[HSE06] RbKNiBr4 (P21/m): theoretical lowest direct bandgap = 3.46 eV
[HSE06] Zn3B7O13Cl (R3c): theoretical lowest direct bandgap = 6.74 eV, theoretical band gap including spin-orbit coupling = 6.74 eV